As1 Mg2 Ni4 P3 (space group Amm2, No. 38) / DFT-PBEsol (remark: doubtful: the cell and its end members may not have kept one structure) / energy relative to the composition-weighted average of MgNi₂P₂ and MgNi₂As₂ in their I4/mmm forms 4.390 meV/atom